First-principles data

PBEsol (partly with r2SCAN force constants) + T-matrix and Boltzmann transport run on zinc-blende SiC, magnesium in an interstitial position (Mg_i), charge +2, no free-carrier scattering (remark: the same calculation in r2SCAN missed its lab check on dopants that give free carriers; the defect's scattering is probably a little low; may not be converged in the phonon mesh) finished: lattice thermal conductivity at 300 K (1e17 defects/cm³) = 482 W/(m K), lattice thermal conductivity at 300 K (1e18 defects/cm³) = 474 W/(m K), lattice thermal conductivity at 300 K (1e19 defects/cm³) = 417 W/(m K), lattice thermal conductivity at 300 K (1e20 defects/cm³) = 257 W/(m K), lattice thermal conductivity at 300 K (1e21 defects/cm³) = 119 W/(m K)